DFT results

We ran PBEsol with a finer k-mesh on r²SCAN+rVV10 geometries on a ferroelectric Pca2_1 ZrO2(001) film sandwiched between Ti-terminated TiN(111) electrodes under short-circuit conditions (8 cation planes thick, rock-salt TiN strained to fit the film, abrupt single-domain model, polarization counted from cubic fluorite, with 1/2 N added for each outermost cation at its top interface, polarized away from the top interface) (remark: the same calculation in HSE06 missed its lab check; a band edge is near the Fermi level in r2SCAN+rVV10, so carriers may spill into the film; electrons in the film probably pin an interface's barrier) and found that its Schottky barrier for electrons ΦBn (P away from the contact) is 0.79 eV, its electron injection barrier at the electrode to which the polarization points is 0.25 eV, its hole SBH at the interface on the tail side of the polarization vector is 3.07 eV and its p-type SBH (polarization into the interface) is 3.61 eV.